DFT results

HfCp(NMe2)3 adsorbed on amorphous SiO2 with 4.1 Si-CH3 per nm² (adsorbed without dissociation, 0.69/nm²) was studied in r2SCAN+rVV10 (remark: not checked against measurements; one small patch, and a learned potential made the glass), where its E_ads (negative for stable adsorption) equals -0.76 eV.